{"compound": "reaction CHC* → CH* + C* on Ru(0001) precovered with 3.9 CN per nm²", "system": "slab cell with a surface area of 1.02 nm²", "method": "rev-vdW-DF2", "d(C–C) at the saddle point for the bond being cleaved [Å]": 2.38, "transition-state imaginary-mode wavenumber with immobile slab atoms, sign dropped [cm-1]": 153, "net QTAIM charge on the adsorbate in the transition state [e]": -0.82, "ZPE(TS) − ZPE(reactant state) [eV]": -0.05}